DFT results

ordered Ca3P0.5As1.5 (R-3m, rhombohedral)
functional: PET-MAD-S 1.6 (machine-learned potential)
minimum optical phonon frequency ω_min at the Γ point (imaginary modes negative): 47.42 1/cm

PbSi7C4Ge4 (P3m1, trigonal)
functional: PBEsol
volume per atom: 15.5 Å3/atom

ordered ZnS0.5Te0.5 (R3m, rhombohedral)
functional: HSE06@PBE
computed lowest direct band-gap energy E_dir: 1.149 eV

alpha-titanium (P6_3/mmc, hexagonal)
functional: PET-OMAD-S (machine-learned potential)
energy relative to the body-centred cubic (bcc) structure: -104.9 meV/atom

InScGa2O6 (R3, rhombohedral), -2% equibiaxial strain in (0001)
functional: PBEsol
lattice parameter a: 5.082 angstrom
unit cell dimension c: 14.27 angstrom
density ρ: 6.167 g/cm3
nearest-neighbor distance averaged over all atoms: 1.957 angstrom
minimum first-shell distance around Ga: 1.927 angstrom
distance from gallium to the furthest atom in its first coordination sphere: 2.048 angstrom

NbTa2Si6 (C222, orthorhombic), -1.5% equibiaxial strain in (001)
functional: PBE
volume per atom: 14.3 Å3/atom

monoclinic silver carbonate, (100)-plane biaxial strain: +4.5%, cell clamped out of plane
functional: PBEsol
energy relative to the unstrained structure: 29.25 meV/atom
direction-averaged in-plane stress σip (positive for tension): 6.923 GPa

BiMnMg (F-43m, cubic)
functional: PET-OMat-S (machine-learned potential)
volume per atom: 23.9 Å3/atom